Computed values

r²SCAN run on KVO2(IO3)2 (space group P2_1/c, No. 14) finished: CBM effective mass = 4.80 mₑ